DFT results

crystal; space group; case; method; remark; energy of substitution [eV]
Mg₅Cd₃S₈; P4̄, #81; Au on the Cd site (AuCd) (site 1 of 2), 1 out of 6; HSE06; doubtful: it includes the strain energy of another functional's geometry; 2.99
LiFeSn₂O₆; C2/c, #15; Cd on the Fe site (CdFe), 1 out of 4; vdW-DF-cx; "not the ground state; doubtful: it includes the strain energy of another functional's geometry"; 0.92
Pd2BiTe3; P-3m1; Se substituting for Te, 1 in 18; optB88-vdW; doubtful: it includes the strain energy of another functional's geometry; 0.08
Au₂Zn₃; P3̄m1, #164; Pd on the Au site (PdAu), 1 out of 18; HSE06; -; -0.65
Mg₁₄ZrAl; Amm2, #38; Au on the Mg site (AuMg) (site 5 of 7), 1 out of 28; SOGGA; -; -1.07
tungsten diarsenide (WAs₂); C2/m, #12; Bi on the As site (BiAs) (8-fold site), 1 out of 24; PBEsol; -; 1.64
RuRhNi2Al4; P4/mmm; Cu substituting for Ru, 1 in 4; MACE-MPA-0 (machine-learned potential); -; 1.10
filled skutterudite SrRu₄Sb₁₂; -; Ga on the Sb site (GaSb), 1 out of 24; r²SCAN+SOC; doubtful: it includes the strain energy of another functional's geometry; 0.75
In₂GaAl₃P₆; Pm, #6; Si on the In site (SiIn) (site 2 of 2), 1 out of 4; PBEsol; -; 0.81
Ba₂ZrSnO₆; Fm3̄m, #225; Ga on the Sn site (GaSn), 1 out of 4; SOGGA; -; 1.82
AgAl; Fmm2, #42; Au on the Ag site (AuAg) (site 2 of 4), 1 out of 12; PBEsol; doubtful: it relaxed to a cell whose proportions differ from the given one's by over 8%; -0.62
manganese mononitride (MnN); I4/mmm, #139; As on the Mn site (AsMn), 1 out of 16; MACE-MPA-0 (machine-learned potential); doubtful; 3.47
ordered Mg0.25Hg0.25Zn0.5Te; I-4; Zn-site B (site 1 of 2), 1/8 substitution; r²SCAN; doubtful; 3.09
Zr₄Nb₂C₃N₃; C2/m, #12; W on the Zr site (WZr), 1 out of 12; PBEsol; -; 3.02
potassium difluorophosphate (KPO₂F₂); Pnma, #62; As on the P site (AsP), 1 out of 4; PBEsol+D3(BJ); doubtful: it includes the strain energy of another functional's geometry; 4.25
FePdAl₂; P4/mmm, #123; Zn on the Al site (ZnAl), 1 out of 16; PBEsol; -; 1.00
L12-ordered CrPt₃; -; Sn on the Cr site (SnCr), 1 out of 8; PBEsol; doubtful; -0.25
Sn3GeSSe7; P3m1; Sb substituting for Se (site 7 of 7), 1 in 28; rMS-RPBEl; doubtful: it includes the strain energy of another functional's geometry; 1.65
bcc tantalum metal; -; substitutional Ni atom (NiTa), 1 out of 32; HSE06; -; 0.24
Zr₂Ti₃NbN₆; P3m1, #156; Sn on the Zr site (SnZr) (site 1 of 2), 1 out of 8; r²SCAN; -; 6.48
ZrGa2-type TiAl₂; -; Na on the Ti site (NaTi), 1 out of 12; r²SCAN; -; 2.63
Pt₈In₂P; Cmmm, #65; Ga on the In site (GaIn), 1 out of 6; HSE06; doubtful: it includes the strain energy of another functional's geometry; -0.06
α-TiCr₂; -; Mn on the Ti site (MnTi), 1 out of 8; HSE06; doubtful; 1.46
BaIr₈P₄; P1̄, #2; S on the P site (SP), 1 out of 8; r²SCAN+SOC; doubtful: it includes the strain energy of another functional's geometry; 1.31